DFT results

An O atom (neighbours Zn at 1.94 Å (which has 4 O), Zn at 1.96 Å (4 O), Zn at 2.12 Å (4 O), Zn at 2.12 Å (4 O)) in amorphous Ga-Zn oxide (Ga:Zn = 1:2) (defect-free, quenched sample 1, 1 eV broadening, energy scale calibrated to ZnO's measured peak) was studied in r2SCAN with half a core hole (remark: such values missed their lab check; a learned potential made the glass), where its onset energy of the oxygen K-edge NEXAFS spectrum at the 0.25 Mb level equals 531.65 eV, its normalized first moment of the O K-edge XAS spectrum over 528–548 eV equals 538.55 eV, its O K-edge XAS peak position (1st of 3 peaks) equals 534.7 eV, its energy of the 2nd of 3 peaks in the O K-edge XANES equals 537.8 eV and its photon energy at the 3rd of 3 O K-edge absorption maxima equals 544.6 eV. Within r2SCAN with half a core hole, an O atom (neighbours Zn at 1.92 Å (which has 4 O), Ga at 1.96 Å (5 O), Zn at 2.05 Å (4 O), Zn at 2.11 Å (4 O)) in a-Ga-Zn-O (cation ratio Ga:Zn = 1:5) (defect-free, quenched sample 6, 1 eV broadening, energy scale calibrated to ZnO's measured peak) (remark: such values missed their lab check; a learned potential made the glass) is found to have an onset energy of the oxygen K-edge NEXAFS spectrum at the 0.25 Mb level of 532.31 eV, a normalized first moment of the O K-edge XAS spectrum over 528–548 eV of 538.90 eV, an O K-edge XAS peak position (1st of 3 peaks) of 536.0 eV, an energy of the 2nd of 3 peaks in the O K-edge XANES of 539.9 eV and a photon energy at the 3rd of 3 O K-edge absorption maxima of 546.1 eV. An O atom (neighbours Ga at 1.81 Å (which has 4 O), Zn at 1.88 Å (4 O), Zn at 1.95 Å (4 O)) in a-InGaZnO$_{4}$ at a low density of 5.53 g/cm³ (defect-free, quenched sample 6, 1 eV broadening, energy scale calibrated to ZnO's measured peak) was studied in r2SCAN with a full core hole (remark: such values missed their lab check; a learned potential made the glass), where its onset energy of the oxygen K-edge NEXAFS spectrum at the 0.25 Mb level equals 532.28 eV, its normalized first moment of the O K-edge XAS spectrum over 528–548 eV equals 538.56 eV and its O K-edge XAS peak position (only peak) equals 535.8 eV. Within LAK with a full core hole on r2SCAN geometries, an O atom (neighbours Ga at 1.94 Å (which has 5 O), Ga at 2.09 Å (6 O), In at 2.22 Å (5 O), In at 2.24 Å (6 O)) in amorphous In-Ga oxide (In:Ga = 1:1) (defect-free, quenched sample 5, 1 eV broadening, energy scale calibrated to ZnO's measured peak) (remark: such values missed their lab check; a learned potential made the glass) is found to have an onset energy of the oxygen K-edge NEXAFS spectrum at the 0.25 Mb level of 532.22 eV, a normalized first moment of the O K-edge XAS spectrum over 528–548 eV of 538.44 eV and an O K-edge XAS peak position (only peak) of 535.7 eV. Within r2SCAN with half a core hole, an O atom (neighbours Zn at 2.01 Å (which has 5 O), In at 2.13 Å (5 O), In at 2.15 Å (6 O), In at 2.55 Å (5 O)) in amorphous In-Ga-Zn oxide (In:Ga:Zn = 5:1:6) (defect-free, quenched sample 6, 1 eV broadening, energy scale calibrated to ZnO's measured peak) (remark: such values missed their lab check; a learned potential made the glass) is found to have an onset energy of the oxygen K-edge NEXAFS spectrum at the 0.25 Mb level of 531.45 eV, a normalized first moment of the O K-edge XAS spectrum over 528–548 eV of 538.16 eV, an O K-edge XAS peak position (1st of 3 peaks) of 533.5 eV, an energy of the 2nd of 3 peaks in the O K-edge XANES of 537.0 eV and a photon energy at the 3rd of 3 O K-edge absorption maxima of 539.4 eV. An O atom (of a hydroxyl; neighbours Ga at 1.88 Å (which has 4 O), In at 2.14 Å (6 O); H at 0.973 Å; 0.97 Å from the defect) at interstitial H (charge +1; as a hydroxyl; nearest metals Ga at 2.4 Å, Ga at 2.6 Å, In at 2.7 Å, Ga at 2.9 Å and Ga at 3.6 Å) in amorphous In-Ga oxide (In:Ga = 1:5) (1 eV broadening, energy scale calibrated to ZnO's measured peak) was studied in r2SCAN with half a core hole (remark: such values missed their lab check; a learned potential made the glass), where its onset energy of the oxygen K-edge NEXAFS spectrum at the 0.25 Mb level equals 534.37 eV, its normalized first moment of the O K-edge XAS spectrum over 528–548 eV equals 540.28 eV, its O K-edge XAS peak position (1st of 3 peaks) equals 537.2 eV, its energy of the 2nd of 3 peaks in the O K-edge XANES equals 539.5 eV and its photon energy at the 3rd of 3 O K-edge absorption maxima equals 543.8 eV. An O atom (of a hydroxyl; neighbours In at 2.16 Å (which has 6 O), In at 2.17 Å (5 O), In at 2.33 Å (5 O); H at 0.990 Å; 0.99 Å from the defect) at interstitial H (charge +1; as a hydroxyl; nearest metals In at 2.6 Å, In at 2.6 Å, In at 2.7 Å, Zn at 2.8 Å and Zn at 2.9 Å) in amorphous In-Zn oxide (In:Zn = 2:1) (1 eV broadening, energy scale calibrated to ZnO's measured peak) was studied in r2SCAN with a full core hole (remark: such values missed their lab check; a learned potential made the glass), where its onset energy of the oxygen K-edge NEXAFS spectrum at the 0.25 Mb level equals 533.71 eV, its normalized first moment of the O K-edge XAS spectrum over 528–548 eV equals 539.27 eV and its O K-edge XAS peak position (only peak) equals 538.5 eV. Within LAK with a full core hole on r2SCAN geometries, an O atom (neighbours Ga at 1.86 Å (which has 4 O), Zn at 2.04 Å (5 O), In at 2.18 Å (6 O), In at 2.46 Å (6 O)) in amorphous oxide with a metal composition of In:Ga:Zn = 2:1:1 (defect-free, quenched sample 7, 1 eV broadening, energy scale calibrated to ZnO's measured peak) (remark: such values missed their lab check; a learned potential made the glass) is found to have an onset energy of the oxygen K-edge NEXAFS spectrum at the 0.25 Mb level of 531.90 eV, a normalized first moment of the O K-edge XAS spectrum over 528–548 eV of 538.30 eV and an O K-edge XAS peak position (only peak) of 537.7 eV. Within r2SCAN with half a core hole, an O atom (neighbours Zn at 2.04 Å (which has 4 O), Ga at 2.07 Å (5 O), In at 2.17 Å (5 O), In at 2.24 Å (6 O)) in amorphous In-Ga-Zn oxide (In:Ga:Zn = 1:3:6) (defect-free, quenched sample 6, 1 eV broadening, energy scale calibrated to ZnO's measured peak) (remark: such values missed their lab check; a learned potential made the glass) is found to have an onset energy of the oxygen K-edge NEXAFS spectrum at the 0.25 Mb level of 531.70 eV, a normalized first moment of the O K-edge XAS spectrum over 528–548 eV of 538.39 eV, an O K-edge XAS peak position (1st of 2 peaks) of 537.4 eV and an energy of the 2nd of 2 peaks in the O K-edge XANES of 543.0 eV. An O atom (neighbours Zn at 1.95 Å (which has 4 O), Zn at 1.96 Å (4 O), Zn at 1.96 Å (4 O), Zn at 1.99 Å (4 O)) in amorphous In-Zn oxide (In:Zn = 1:5) (defect-free, quenched sample 1, rearranged to a lower form, 1 eV broadening, energy scale calibrated to ZnO's measured peak) was studied in LAK with a full core hole on r2SCAN geometries (remark: such values missed their lab check; a learned potential made the glass), where its onset energy of the oxygen K-edge NEXAFS spectrum at the 0.25 Mb level equals 532.51 eV, its normalized first moment of the O K-edge XAS spectrum over 528–548 eV equals 538.46 eV, its O K-edge XAS peak position (1st of 2 peaks) equals 535.4 eV and its energy of the 2nd of 2 peaks in the O K-edge XANES equals 543.9 eV. Within LAK with a full core hole on r2SCAN geometries, an O atom (neighbours Zn at 1.92 Å (which has 4 O), Ga at 1.92 Å (4 O), Ga at 1.97 Å (5 O), In at 2.28 Å (6 O)) in amorphous oxide with a metal composition of In:Ga:Zn = 2:3:1 (defect-free, quenched sample 6, 1 eV broadening, energy scale calibrated to ZnO's measured peak) (remark: such values missed their lab check; a learned potential made the glass) is found to have an onset energy of the oxygen K-edge NEXAFS spectrum at the 0.25 Mb level of 532.95 eV, a normalized first moment of the O K-edge XAS spectrum over 528–548 eV of 538.75 eV, an O K-edge XAS peak position (1st of 2 peaks) of 534.8 eV and an energy of the 2nd of 2 peaks in the O K-edge XANES of 539.6 eV. Within LAK with a full core hole on r2SCAN geometries, an O atom (neighbours Zn at 1.91 Å (which has 4 O), In at 2.00 Å (4 O), In at 2.02 Å (5 O)) in amorphous oxide with a metal composition of In:Ga:Zn = 5:1:3 (defect-free, quenched sample 5, 1 eV broadening, energy scale calibrated to ZnO's measured peak) (remark: such values missed their lab check; a learned potential made the glass) is found to have an onset energy of the oxygen K-edge NEXAFS spectrum at the 0.25 Mb level of 531.44 eV, a normalized first moment of the O K-edge XAS spectrum over 528–548 eV of 538.44 eV, an O K-edge XAS peak position (1st of 4 peaks) of 533.2 eV, an energy of the 2nd of 4 peaks in the O K-edge XANES of 535.5 eV, a photon energy at the 3rd of 4 O K-edge absorption maxima of 537.0 eV and an O K-edge XANES peak energy (peak 4 of 4) of 546.1 eV.